{"compound": "tetragonal lanthanum nickel oxide La2Ni2O5", "space_group": "#84", "method": "r²SCAN+U", "one-dimensional r.m.s. amplitude of vibration of lanthanum atoms at 298 K [angstrom]": 0.067, "one-dimensional r.m.s. amplitude of vibration of nickel atoms at 298 K [angstrom]": 0.063, "one-dimensional r.m.s. amplitude of vibration of oxygen atoms at 298 K [angstrom]": 0.075}